{"formula": "VSe₂", "sg": "R3m", "xc": "DFT (LDA)", "density of states within about 0.2 eV of the Fermi level [states/eV per atom]": 0.663, "mean Fermi velocity [10⁵ m/s]": 1.933, "spin polarisation near the Fermi level [%]": -25.46, "largest spin moment on one atom [μB]": 0.676}